Calculated properties

formula; symmetry; case; method; remark; result
tetragonal Cu6InGe; P4/mmm, no. 123; (113) surface plane; r2SCAN; -; WF 4.57 eV
W3Mo2O15; Pnma; -; r²SCAN+rVV10; -; volume 13.0 Å3/atom
NdTbGaAlO6; P-1; -; r2SCAN; without LO-TO splitting; highest-frequency Γ mode without LO–TO splitting 721 cm-1
monoclinic KNaPb4Bi2Se4S4; P2/m, no. 10; -; r2SCAN; -; total magnetic moment per atom 0.00 μB/atom
TcSi15N32; R-3; -; harmonic phonons (r²SCAN, with PBEsol+U's Born charges); -; "lowest zone-center optical phonon frequency from r2SCAN (imaginary modes shown as negative) 223 cm-1; highest q = 0 phonon frequency from the analytic part of the r2SCAN dynamical matrix 1009 cm-1; r2SCAN frequency of the softest cell-doubling mode (imaginary shown as negative) 185 cm-1; frequency of the leading phonon instability in r²SCAN (negative, 0 if no mode is unstable) 0 cm-1; upper limit of the r2SCAN phonon spectrum 1010 cm-1; avg. phonon freq. (DFT, r2SCAN) 647 cm-1"
orthorhombic TaAsO4; Pna21, no. 33; -; DD-RSH-CAM with spin-orbit coupling; -; calculated bandgap difference (lowest direct − fundamental, DD-RSH-CAM) 0.06 eV
YIrZn; Cmcm; -; r2SCAN; -; total magnetic moment per atom 0.00 μB/atom
rhombohedral LiYO2; R-3m, no. 166; (0001) surface plane, alt. termination; r2SCAN; may be polar; E_surf 2.19 J/m2
monoclinic aluminum monotelluride; C2/m, no. 12; -; r²SCAN+rVV10; -; formation enthalpy -0.37 eV/atom
tetragonal AlIrTa2O8; P-421m, no. 113; (110) surface plane; r2SCAN; -; E_surf 1.26 J/m2
NaGeB3; Cmcm; -; DD-r²SCANH with spin-orbit coupling; -; DD-r2SCANH minimum direct gap minus fundamental gap 0.00 eV
tetragonal RbKTi4W10Bi2; P4mm, no. 99; treated as non-magnetic; r²SCAN+rVV10; -; "ρ 11.25 g/cm3; crystal binding energy relative to isolated atoms 6.23 eV/atom; electronic DOS g(E_F) 0.605 per eV per atom"
Zr2O3(OH)2; P21/c; -; r2SCAN; -; volume 9.9 Å3/atom
tetragonal W9FeAl; P4/nmm, no. 129; -; r2SCAN; -; bulk modulus 268 GPa
RuOsSi4; Cm; -; r2SCAN; -; "ρ 7.96 g/cm3; E_hull (compound itself excluded from the hull) 72 meV per atom; crystal binding energy relative to isolated atoms 5.95 eV/atom"
rhombohedral Nd6Mg20In3; R-3m, no. 166; -; r2SCAN; -; "ρ 3.84 g/cm3; E_hull (compound itself excluded from the hull) 37 meV per atom; electronic DOS g(E_F) 0.48 per eV per atom"
tetragonal Ca3Al2Hf2SiO12; I41/acd, no. 142; (001) surface plane; r2SCAN; may be polar; E_surf 1.93 J/m2
trigonal In2SeS; P3m1, no. 156; -; HSE06; -; calculated energy gap 1.05 eV
monoclinic CeMgZr3N6; P21/m, no. 11; -; r2SCAN; -; "G 112 GPa; Young's modulus E 285 GPa"
hexagonal ScInSe2; P63/mmc, no. 194; -; r2SCAN; -; formation enthalpy -1.36 eV/atom
tetragonal TaW2Mo2; I4/mmm, no. 139; (112) surface plane; r2SCAN; -; E_surf 3.54 J/m2
triclinic Cu3Nb2O8; P-1, no. 2; -; r²SCAN+U; -; "G 55 GPa; Young's modulus E 143 GPa"
triclinic Na8Mg9Al6SiP16; P1, no. 1; -; HSEsol; -; formation enthalpy -0.70 eV/atom
tetragonal RbSc3Ru2Sn; I4/mmm, no. 139; -; r2SCAN; -; bulk modulus 43 GPa